Simulation summary

Ga4Al2O9 (P-3c1) by HSE06 → computed band gap 5.6 eV
La3NiGa5 (P-62m) by r2SCAN → average Bader charge of La 1.32 e, average Bader charge of Ni -0.70 e, average Bader charge of Ga -0.65 e
C5H10Cl4N3O2P3 (P-1) by r²SCAN+rVV10 shifted to the HSE06 gap → energy at which direct absorption first reaches 1 per micrometre 6.26 eV, computed energy difference ΔE (absorption onset minus band gap) 0.49 eV, energy at which direct absorption first reaches 10 per micrometre 7.34 eV, α_direct at λ = 589 nm 0.00 per μm, theoretical maximum power conversion efficiency of a 0.5 μm thick solar cell from direct absorption 0.0 %
Hf2RhAu3 (P4mm) by r2SCAN (remark: metallic, and in good metals electrons carry most of the heat) → Wiedemann–Franz electronic thermal conductivity at 300 K 16 W/m·K, Pugh ratio (K/G) 3.92, longitudinal sound velocity 3.83 km/s, speed of sound (transverse waves) 1.67 km/s, mean sound velocity v_m 1.89 km/s, Debye temperature 216 K, lower limit of lattice thermal conductivity 0.59 W/m·K
SrCu9Al4 (I4/mcm) by r2SCAN → reflectance (λ = 450 nm) 53 %, reflectance (λ = 550 nm) 58 %, reflectance (λ = 633 nm) 68 %, reflectance (λ = 650 nm) 69 %
BaCuIrO5 (P-1) by r2SCAN → shear modulus μ 38.5 GPa, Young modulus 97.2 GPa, Poisson's ratio 0.26, density 7.51 g/cm3, bulk modulus of elasticity 61.7 GPa, universal elastic anisotropy index 3.5
YHf2Zn6 (P6/mmm) by r2SCAN → product of resistivity and electron mean free path along the least favourable axis 18.6 ×10⁻¹⁶ Ω m²
TiCuAuAl (F-43m) by r2SCAN → real part of the relative permittivity at 633 nm 1.6, ε_2 at 633 nm 12
Mo4Mn (I4/m) by r2SCAN → D(E_F) 0.72 per eV per atom
yttrium metaborate (YB3O6) (Pca21) by r²SCAN shifted to the HSE06 gap → energy at which direct absorption first reaches 1 per micrometre 7.39 eV, computed energy difference ΔE (absorption onset minus band gap) 0.17 eV, energy at which direct absorption first reaches 10 per micrometre 7.69 eV, α_direct at λ = 589 nm 0.00 per μm, theoretical maximum power conversion efficiency of a 0.5 μm thick solar cell from direct absorption 0.0 %
CaHgUBr6 (P-31c) by r²SCAN+rVV10 → U magnetic moment 1.97 Bohr magnetons
Cs2CdSnTe4 (I-42m) by r²SCAN+rVV10 → K_0 19 GPa
CsHg3F9 (P6/mmm) by r2SCAN → Hg 5d projected DOS at the Fermi level (states/eV per Hg atom) 0.47, F 2p projected DOS at the Fermi level (states/eV per F atom) 0.28
Sr2ZnCoO2Se2 (P3m1) by r2SCAN → 11 component of the elastic stiffness tensor in Voigt notation 113 GPa, 12 component of the elastic stiffness tensor in Voigt notation 51.8 GPa, 13 component of the elastic stiffness tensor in Voigt notation 39.7 GPa, 33 component of the elastic stiffness tensor in Voigt notation 87.4 GPa, 44 component of the elastic stiffness tensor in Voigt notation 32.1 GPa, 14 component of the elastic stiffness tensor in Voigt notation -0.5 GPa
Sc6Ge5 (Ibam) by r2SCAN → volume-specific absorption cross-section σ_abs/V of a small sphere in H₂O (400–700 nm) 15 μm²/μm³, volume-specific absorption cross-section σ_abs/V of a small sphere in H₂O (700–1350 nm) 4.9 μm²/μm³
KHg2AlS4 (I222) by r²SCAN+rVV10 → average Bader charge of K 0.84 e, average Bader charge of Hg 0.54 e, average Bader charge of Al 2.34 e, average Bader charge of S -1.07 e
LaIr2P (P6222) by r2SCAN → ΔE_f -1.1 eV per atom
Cs2TiSnO4 (Pmmn) by r2SCAN → computed minimum direct band gap 3.23 eV, computed E_g (with SOC) 3.16 eV
Ca5Te3O14 (Cmce) by r2SCAN → bandgap pressure coefficient α_P 43.6 meV/GPa, computed change in band gap per unit volumetric strain -5.58 eV, computed direct-gap volume deformation potential a_V -5.70 eV, bulk modulus of elasticity 128 GPa
Ba8Ag2Au3 (Cmmm) by r2SCAN → product of resistivity and electron mean free path along the least favourable axis 32.6 ×10⁻¹⁶ Ω m²
Ba2Pt6ZnSi (R-3m) by r2SCAN → Ba 5p orbital occupancy per atom 6.0, occupied Ba 5p band center relative to the Fermi level -13.46 eV, Pt 5d orbital occupancy per atom 9.2, occupied Pt 5d band center relative to the Fermi level -3.02 eV, Zn 3d orbital occupancy per atom 10, occupied Zn 3d band center relative to the Fermi level -6.98 eV
Sr3Cu2Al7 (R-3m) by r2SCAN → product of resistivity and electron mean free path along the least favourable axis 20.0 ×10⁻¹⁶ Ω m²
Ba8Bi5F (I-4) by HSE06 → computed minimum direct band gap 0.87 eV, computed E_g (with SOC) 0.42 eV, computed lowest direct bandgap including spin-orbit interaction 0.42 eV
CaAgF5 (P-1) by r2SCAN → energy above hull (E_hull) 77 meV atom⁻¹, cohesive energy (E_coh) 3.77 eV per atom, density 3.56 g/cm3